Computed values

crystal	symmetry	case	method	band gap in PBEsol [eV]
Ba3Ga3N5	#15	compare: mixture	PBEsol	1.57